Ca5LaCu16Al7 (I4mm) / BEEF-vdW / magnetic moment per atom: 0.00 μB/atom